RbIO3 (space group I-43m) | r²SCAN | ρ_calc 4.63 g/cm3 | ΔE vs. competing phases -110 meV atom⁻¹ | cohesive energy 3.11 eV per atom [measured: RbIO3 (R3m): density = 4.56 g/cm³]
AuCu3-type UGe3 | r²SCAN | ρ_calc 9.98 g/cm3 | ΔE vs. competing phases -20 meV atom⁻¹ | cohesive energy 4.59 eV per atom | density of states at the Fermi energy 0.76 per eV per atom [measured: density = 10.245 g/cm³ (Cu3Au type, X-ray)]